[rev-vdW-DF2] NH₂-functionalized (101) face of α-cristobalite SiO₂ (4.9 groups/nm²), band of the twist of CH2 bonded to C and N (3 modes per cell) at the reacting site after the step N-H* + Hf(NEtMe)4 → N-Hf(NEtMe)3* + HNEtMe, in-plane cell area of 1.6 nm² (remark: such values missed their lab check in r2SCAN+rVV10; one of several forms of this termination; the product may have lower forms): harmonic band position averaged over modes with intensities as weights = 1283 cm^-1
[r2SCAN+rVV10] otherwise H-terminated Si(110), band of the wag of SiH2 bonded to two Si (one mode per cell) at the reacting site after the step Si2H6(g) → Si2H5* + H* (at two bonded surface atoms (bare Si and bare Si)), in-plane cell area of 1.3 nm² (remark: the product may have lower forms): harmonic normal-mode frequency = 726 cm^-1, harmonic band position after H → D exchange = 555 cm^-1
[DFT (PBEsol)] Ge(100)-(2×1):H,OH (one of each per dimer, OH at the same end of every dimer in a row), band of the O-H stretch of hydrogen-bonded OH bonded to Ge (one mode per cell) at the reacting site after the step O-H* + Hf(NEtMe)4 → O-Hf(NEtMe)3* + HNEtMe, in-plane cell area of 1.3 nm² (remark: the product may have lower forms): harmonic normal-mode frequency = 2970 cm^-1
[RPBE at r2SCAN's lattice] 4H-silicon carbide, Cᵢ–C_Si, 4H polytype, charge +1, Cs symmetry, local vibrational mode: the highest of 7, shared by the defect's C and C: mode frequency (harmonic) = 1406 cm^-1